r2SCAN gives ordered In0.2Al0.8N [Imm2] a bulk modulus of 195 GPa.
optB86b-vdW predicts that Fr2PdH6 [Fm-3m] (at 2 GPa) has a volume of 18.3 Å³/atom.
r2SCAN+D3(BJ)-ATM predicts that ordered Rb0.5Li0.5Br [Immm] (at 3 GPa) has a calculated smallest direct gap of 5.104 eV.
PBEsol predicts that SnGeSi2O8 [P2/m] has a lowest optical phonon at the zone centre (negative if imaginary) of 151.0 cm⁻¹, a mean electronic relative permittivity of 4.052, a mean lattice thermal conductivity at 300 K of 29.96 W/(m K), a mean lattice thermal conductivity at 300 K with a single isotope of each element of 31.09 W/(m K) and a long-wavelength refractive index (mean over directions) of 2.013.
MACE-MPA-0 (machine-learned potential) gives RbTlS [R3m] a formation energy of -0.71 eV/atom.
LDA gives Ti2NiAu [P4mm] (+1.2% biaxial strain parallel to (100)) a volume of 14.4 Å³/atom.
PET-MAD-S 1.6+D3(BJ) (machine-learned potential) predicts that Mg2SiTe4 [I-42m] has a shear modulus (Hill average) of 10.53 GPa, a Young's modulus (Hill average) of 27.80 GPa, an elastic constant C11 of 40.41 GPa, an elastic constant C12 of 13.39 GPa, an elastic constant C13 of 23.49 GPa and an elastic constant C33 of 30.70 GPa.
r2SCAN predicts that Cu5AuIn2 [I4/mmm] has a formation energy of 0.00 eV/atom.